1. hydroxylated monoclinic HfO$_2$($\bar{1}$11) surface (2.3 terminal OH/nm², 2.3 bridging OH/nm²), surface Hf atom (bonded to 6 O, and to S of the adsorbate; 1.8 Å below the adsorbate-free surface's top heavy atom) beside intact adsorbed HexSH, surface coverage 0.76 nm⁻²: PBEsol ΔSCF on r2SCAN+rVV10 geometries (remark: its lab check passed, but had no case like this; less sure for a transition metal in a compound) ΔBE(Hf 4f7/2) vs. the substrate peak 0.06 eV